* Ca2Zn3 (1 0 0) surface in Immm, #71, 4.4 Å film: BEEF-vdW vacuum work function 3.1 eV
* La5AgIn4 (1 1 0) surface in P4/mmm, #123, 10.4 Å film: PBEsol vacuum work function 2.9 eV
* CeGaO3 (cerium gallate) in Pnma, #62, (0 0 1) slab, 8.1 Å film: PBEsol vacuum work function 3.4 eV
* BaIr2As2 (1 0 0) surface in I4/mmm, #139, 6.1 Å film: MS-PBEl vacuum work function 3.8 eV